DFT results

Q: What does r2SCAN meta-GGA give for the (10-10) surface of BaBPO5 (P3221) (ending in half a plane of O over half a plane of O and BaP)?
A: The outward relaxation of surface O atoms relative to the slab center is -0.14 Å.

Q: What does r2SCAN on a learned potential's paths give for Si migration by the interstitial mechanism in fluorite-type CoSi2 (Fm-3m) (path: the easiest)?
A: The migration barrier is 2.06 eV.

Q: What does r2SCAN meta-GGA give for the Hf₃N₈Sc₅ (011̄2) surface (R3̄m) (Sc₂Hf₂N₄-terminated, with Sc₃HfN₄ beneath)?
A: The work function Φ is 1.98 eV.

Task: estimate the r2SCAN with HSE06 band edges result for Ca at the La position in La₂MgNiO₆ (R3̄).
Answer: (+1/0) level relative to the valence band maximum 0.34 eV, donor ionization energy (+1/0) 2.33 eV, acceptor ionization energy (0/-1) 0.38 eV and (0/-1) level's depth below the conduction band minimum 2.29 eV

Q: What does r2SCAN with HSE06 band edges give for Mg at the Nd position in huntite-type B₄Ga₃NdO₁₂ (in the growth that favours it most) (remark: further charges may be stable)?
A: The energy of formation for net charge -1 with the electron chemical potential at the VBM is 3.14 eV.

Q: What does r2SCAN with HSE06 band edges give for Cu on the Mg site in CuMgO₄V (Cmcm)?
A: The E_ZPL (electron capture, initial charge 0) is 1.33 eV, the structural relaxation energy after a defect of charge 0 captures an electron is 0.28 eV, the mean phonon energy Eph for capture of an electron by the 0 charge state is 78 meV, the Huang–Rhys factor S (lower bound, electron capture, q = 0) is 3.6, the classical barrier height Eb for radiationless electron capture at defect charge 0 is 0.99 eV and the emission peak energy for radiative electron capture in charge state 0 is 1.05 eV.

Task: estimate the HSE06 hybrid DFT result for the Cd₂MgSe₄Zn (102) surface (I4̄) (Se-terminated, with MgCd₂ZnSe₃ beneath, from the bulk band edges).
Answer: CBM depth below vacuum 4.23 eV

Task: estimate the r2SCAN with HSE06 band edges result for Cl on O's site in La2W2O9 (P-1) (site 2i at 0.23 0.82 0.09) (remark: further charges may be stable).
Answer: photoluminescence linewidth at 300 K for recombination of a valence-band hole with the defect in charge state 0 0.62 eV